Crystal, Symmetry, System, Functional, Remark, Result
ordered WS1.5Te0.5, P2/m, "neutral tellurium on the tungsten site (next to 5 S and 1 Te), 24-atom supercell", MGGAC, "doubtful: the moment doesn't fit the electron count, so bands are partly filled on this k-mesh", net spin moment of the cell 0.630 μB; largest spin moment on one atom 0.206 μB
CsKNaP, P-3m1, "neutral K vacancy, 32-atom cell", DFT-r2SCAN, -, net spin moment of the cell 1 μB; largest spin moment on one atom 0.237 μB
SrBiAsO5, P-1, "chlorine-on-oxygen substitution (site 5 of 5), substitution level 1/30", mBJ, -, net spin moment of the cell 1 μB; largest spin moment on one atom 0.326 μB
SrIr2P2, P32, "Fe substituting for Ir (site 1 of 2), 1 in 18", mBEEF, "doubtful: the run may have ended in a false, metastable or unconverged electronic or spin state", net spin moment of the cell 0.373 μB; largest spin moment on one atom 0.291 μB
Al2SSe2, I41md, "arsenic-on-sulfur substitution, substitution level 1/6", PBEsol+SOC, -, "net spin moment of the cell 1 μB; largest spin moment on one atom 0.350 μB; largest orbital moment on one atom, in size 0.011 μB"
β-Y2Si2O7, C2/m, "Fe substituting for Si, 1 in 6", DFT-PBEsol, -, net spin moment of the cell 4 μB; largest spin moment on one atom 2.834 μB
B3 ZnO, -, "manganese-on-zinc substitution, substitution level 1/27", DFT-r2SCAN, -, net spin moment of the cell 5 μB; largest spin moment on one atom 4.151 μB
MnTiF6, Fm-3m, "neutral Mn vacancy, 32-atom cell", DFT-PBEsol, -, net spin moment of the cell 13 μB; largest spin moment on one atom 3.704 μB
Cd5ZnS3Se3, R3, "arsenic-on-selenium substitution (site 3 of 3), substitution level 1/12", DFT (LDA), doubtful, net spin moment of the cell 0.251 μB; largest spin moment on one atom 0.039 μB
scheelite-type SrMoO4, -, "hydrogen-on-oxygen substitution, x_H = 12.5%", DFT-r2SCAN, -, net spin moment of the cell 1 μB
α-V2O5, -, "manganese-on-vanadium substitution, x_Mn = 6.25%", GAM, -, net spin moment of the cell 2 μB; largest spin moment on one atom 1.959 μB
Ca5MnSe6, C2/m, "neutral native manganese interstitial, 36-atom supercell", DFT (LDA), -, net spin moment of the cell 18 μB; largest spin moment on one atom 4.661 μB
LiTl2SbCl6, C2/m, "Ti substituting for Sb, 1 in 4", r2SCAN+rVV10, -, net spin moment of the cell 1 μB; largest spin moment on one atom 0.865 μB
Zn2MnPN4, Fmm2, "Al substituting for Zn, 1 in 8", SOGGA, doubtful, net spin moment of the cell 0.004 μB; largest spin moment on one atom 3.703 μB
KAg3ZrSe4, P-43m, "cadmium-on-silver substitution, x_Cd = 8.33%", DFT-PBEsol, "doubtful: the moment doesn't fit the electron count, so bands are partly filled on this k-mesh", net spin moment of the cell 0.750 μB; largest spin moment on one atom 0.103 μB
UOSe, P4/nmm, "neutral uranium vacancy, 24-atom supercell", DFT-r2SCAN, -, net spin moment of the cell 10.01 μB; largest spin moment on one atom 1.659 μB
InGaZnO4, R3m, "Fe substituting for Zn, 1 in 4", DFT-PBEsol, "doubtful: the moment doesn't fit the electron count, so bands are partly filled on this k-mesh", net spin moment of the cell 4.469 μB; largest spin moment on one atom 3.549 μB
SrNbNO2, P4mm, "silicon-on-nitrogen substitution, substitution level 1/8", DFT-HSE06, doubtful, net spin moment of the cell 0.000 μB; largest spin moment on one atom 0.001 μB
Sr3BeN2O, P4/mmm, "neutral Be vacancy, 28-atom cell", TASK, -, net spin moment of the cell 2 μB; largest spin moment on one atom 0.637 μB
SrMgSi, Pnma, "Sc substituting for Sr, 1 in 16", DFT-HSE06, doubtful, net spin moment of the cell 1 μB
ordered CdSe0.75Te0.25, Amm2, "neutral cadmium vacancy (next to 4 Se), 32-atom supercell", DFT-r2SCAN, "doubtful: the moment doesn't fit the electron count, so bands are partly filled on this k-mesh", net spin moment of the cell 0.635 μB; largest spin moment on one atom 0.099 μB
Tl3FeCl5, Fmmm, "manganese-on-thallium substitution (9-fold site), substitution level 1/12", HLE17, doubtful, net spin moment of the cell 10 μB; largest spin moment on one atom 4.535 μB
Rb2Li2ZrTe4, C2, "neutral lithium vacancy (site 2 of 2), 36-atom supercell", DFT-PBEsol, doubtful, net spin moment of the cell 0.492 μB; largest spin moment on one atom 0.050 μB
chalcopyrite MgSiP2, I-42d, "hafnium-on-magnesium substitution, substitution level 1/10", WC, "doubtful: the moment doesn't fit the electron count, so bands are partly filled on this k-mesh", net spin moment of the cell 1.829 μB; largest spin moment on one atom 0.784 μB